DFT results

Calculations on a Ga atom (bonded to 5 O; 3.45 Å from the defect) at interstitial H (charge -1; as a hydroxyl; nearest metals Ga at 2.6 Å, Zn at 2.7 Å, Ga at 3.1 Å, Ga at 3.2 Å and Ga at 3.3 Å) in amorphous GaZnO_x (Ga/Zn = 5/1) with LAK on r2SCAN geometries (remark: such values missed their lab check; a learned potential made the glass; metals trap two of the electrons, and in HSE06 such forms are almost never as stable as charge +1; includes a lasting rearrangement of the glass) yield a ⁷¹Ga quadrupole coupling C_Q (eQV_zz/h) of -12.1 MHz.
With transition-state theory on HSE06-D3(BJ)//r2SCAN+rVV10, we obtain for the reaction Ru(tmm)(CO)3 → Ru(tmm)(CO)2* + CO (Ru(tmm)(CO)3 = tricarbonyl(trimethylenemethane)ruthenium) at a full inhibitor layer of aniline (bound by aniline → C6H6N* + H*; 1.4 per nm²) on dried a-SiO$_2$ with strained, exposed Si sites and 1.4 free OH/nm² (1.45 nm² cell, gas at 10 Pa) (remark: not checked against measurements; an unconfirmed saddle; one patch of a glass that a learned potential made; the slab has a lower form; with estimated vibrations) a log10 of the site-normalized net reaction rate in s⁻¹ at 150 °C, with competing channels neglected of -15.4, a log10 of the site-normalized net reaction rate in s⁻¹ at 250 °C, with competing channels neglected of -12.6 and a log10 of the site-normalized net reaction rate in s⁻¹ at 350 °C, with competing channels neglected of -10.8.
Calculations on oxygen diffusing interstitially in alpha-GaN (path: the lowest for long-range travel within one plane, charge 0) with r²SCAN (remark: not checked against measurements) yield an E$_m$ of 1.78 eV.
With RPA on r2SCAN's orbitals, we obtain for an extra Cu atom in porous organosilicate glass (SiCOH) with two methyl groups to three Si (charge +1, mean over cells) (remark: not checked against measurements; the glass is a bond-switching model; from 1 of 3 cells) a ΔE$_m$ relative to r2SCAN for migration 10 Å from the lowest site of -0.04 eV.